Computed values

1. BH2F* dissociation to BHF* + H* at the (321) surface of molybdenum: optB88-vdW//rev-vdW-DF2 (remark: not checked against measurements) reaction energy (each species adsorbed separately) -0.49 eV
2. CHOH* dissociation to HCO* + H* at the (10-11) surface of ruthenium: RPBE//rev-vdW-DF2 (remark: not checked against measurements) reaction energy (each species adsorbed separately) -0.86 eV